Al5 In1 P4 Sb2 (No. 156) was studied in r²SCAN-L (remark: doubtful: the average over energy may be far from the value at the Fermi level itself, and can even change the other way), where its mean density of states in a window of roughly ±0.4 eV centred on EF equals 0.086 states/eV per atom.

A Co-on-Ni substitution (site 4 of 4) in Mo1 Ni4 Si9 Ti1 (No. 8) (1/12 substitution) was studied in DFT-r2SCAN, where its mean density of states in a window of roughly ±0.4 eV centred on EF equals 0.355 states/eV per atom.

A H-on-O substitution (next to 2 Sc and 1 Ta) in wolframite-type ScTaO₄ (1/16 substitution) was studied in DFT-HSE06 (remark: doubtful: two programs disagree under PBEsol), where its largest atomic spin magnetic moment equals 0.393 μB.

Within TASK, the (001) surface of Ir1 Na2 O4 (No. 12) (d_slab = 15.7 Å) is found to have a magnetic moment of 0.14 μ_B/atom.

A Pb-on-Ge substitution in As4 Cd1 Ge1 In2 (No. 121) (1/4 substitution) was studied in revPBE0 (remark: doubtful), where its calculated largest gap near EF equals 0.688 eV and its calculated E_gap (HOMO-LUMO) equals 0.688 eV.

Within DFT-PBEsol, the (100) surface of Bi2 O1 Sc4 (No. 139) (d_slab = 6.4 Å) is found to have a vacuum work function of 3.37 eV.

Within DFT-r2SCAN, Pd11 Sn4 Ta1 (No. 38) (dopants close together) is found to have a defect–defect interaction energy (negative if attractive) of -0.256 eV.

Within TASK, a Hf-on-Ca substitution in Ca1 In1 N1 Y2 (No. 123) (25% Hf doping) is found to have a mean density of states in a window of roughly ±0.4 eV centred on EF of 0.285 states/eV per atom.